Simulation summary

Formula  Space group  Case  Method  ⟨d_NN⟩ [Å]  Film thickness (nucleus to nucleus) [Å]  Shortest interatomic contact [Å]
TaCrB₄  #191  (112̄0)-oriented surface, d_slab = 4.6 Å  PBEsol  1.926  3.049  1.754
YAgOSe  #166  (112̄0)-oriented surface, d_slab = 7.9 Å  HSE06  2.349  7.280  2.129
BaMoF₆  #148  (112̄0)-oriented surface, d_slab = 15.9 Å  r2SCAN  2.025  15.47  1.862
Mg₂SnSiAs₄  #82  (100)-oriented surface, d_slab = 15.0 Å  HSE06  2.464  14.98  2.338